Computed values

ZrVAl (Imma), (101) slab, Zr-terminated, with V beneath / r2SCAN meta-GGA / E$_{vac}$ − E$_F$ 3.8 eV
CaCu$_2$GaF$_8$ (C2/m), (110) slab, Cu-terminated, with F beneath / r2SCAN meta-GGA / E$_{vac}$ − E$_F$ 5.2 eV
FeTa$_3$S$_6$ (P6$_3$22), (10-10) slab, FeTa$_2$S$_4$-terminated, with FeTa$_2$S$_4$ beneath / r2SCAN meta-GGA / E$_{vac}$ − E$_F$ 4.4 eV
Sc$_6$GeS$_4$ (Cmcm), (001) slab, S-terminated, with Sc beneath / r2SCAN meta-GGA / E$_{vac}$ − E$_F$ 4.5 eV
GeV$_2$O$_6$ (P-1), (001) slab, O-terminated, with V beneath / r2SCAN meta-GGA / E$_{vac}$ − E$_F$ 6.0 eV
SrRuO$_3$ (R-3c), (01-12) slab, O-terminated, with Ru beneath / r2SCAN meta-GGA / E$_{vac}$ − E$_F$ 4.8 eV; vs lab value: SrRuO3 (Pnma): work function = 4.95 eV
Sr2Ni4InSb3 (P-4m2), (100) surface, ending in SrNi2Sb2 over SrNi2InSb / r2SCAN meta-GGA / E$_{vac}$ − E$_F$ 3.9 eV
B2 YbTl, (100) slab, Yb-terminated, with Tl beneath / r2SCAN meta-GGA / E$_{vac}$ − E$_F$ 2.8 eV
LaAu$_3$In$_4$ (P4/mmm), (100) slab, Au$_2$In$_2$-terminated, with LaAuIn$_2$ beneath / r2SCAN meta-GGA / E$_{vac}$ − E$_F$ 4.4 eV
ZnIr2B2(101) surface (I4/mmm, no. 139), top layer Zn, then B / r2SCAN meta-GGA / E$_{vac}$ − E$_F$ 4.0 eV
MnCoSb (Fm-3m), (100) slab, Mn$_4$Sb$_4$-terminated, with 4 Co beneath / r2SCAN meta-GGA / E$_{vac}$ − E$_F$ 4.0 eV
L12 ZrRh3 (Pm-3m), (100) surface, ending in ZrRh over 2 Rh / r2SCAN meta-GGA / E$_{vac}$ − E$_F$ 4.5 eV
Sr$_4$Ca$_3$Mg (P4/mmm), (101) slab, Sr-terminated, with Sr beneath / r2SCAN meta-GGA / E$_{vac}$ − E$_F$ 2.7 eV
ScCo$_2$CP (Cmcm), (001) slab, terminated by half a plane of ScP, with Co beneath / r2SCAN meta-GGA / E$_{vac}$ − E$_F$ 3.5 eV
Ba$_3$Ag$_4$Au$_2$ (C2/m), (010) slab, Ba$_3$Ag$_4$Au$_2$-terminated, with Ba$_3$Ag$_4$Au$_2$ beneath / r2SCAN meta-GGA / E$_{vac}$ − E$_F$ 3.0 eV
stannite Cu2ZnSiTe4 (I-42m), (110) surface, ending in Cu2Te2 over ZnSiTe2 / r2SCAN+rVV10 / E$_{vac}$ − E$_F$ 5.3 eV
hcp Ni, (10-10) slab, Ni-terminated, with Ni beneath / r2SCAN meta-GGA / E$_{vac}$ − E$_F$ 4.7 eV; vs lab value: Ni (Fm-3m): work function = 5 eV (approximate, surface before oxidation)
HfTaCr$_4$ (F-43m), (111) slab, terminated by 3 Cr, with Ta beneath / r2SCAN meta-GGA / E$_{vac}$ − E$_F$ 5.0 eV
Co$_3$Pt$_5$ (Cmmm), (221) slab, Co$_3$Pt$_5$-terminated, with Co$_3$Pt$_5$ beneath / r2SCAN meta-GGA / E$_{vac}$ − E$_F$ 5.2 eV
HfTe (P4/nmm), (001) surface, ending in Te over Hf / r2SCAN+rVV10 / E$_{vac}$ − E$_F$ 3.5 eV
Mg$_2$Ag$_2$In (C2/c), (001) slab, Ag-terminated, with Mg beneath / r2SCAN meta-GGA / E$_{vac}$ − E$_F$ 3.9 eV
AgCuNi$_2$F$_8$ (Cmmm), (001) slab, terminated by half a plane of AgF$_2$, with Ni beneath / r2SCAN meta-GGA / E$_{vac}$ − E$_F$ 6.4 eV
filled skutterudite LaRu$_4$As$_{12}$ (Im-3), (211) slab, As-terminated, with LaRu (out of LaRu$_2$) and As beneath / r2SCAN meta-GGA / E$_{vac}$ − E$_F$ 4.3 eV
Pd$_5$SnSi (P4/mmm), (101) slab, terminated by half a plane of Pd, with Pd and Pd beneath / r2SCAN meta-GGA / E$_{vac}$ − E$_F$ 4.5 eV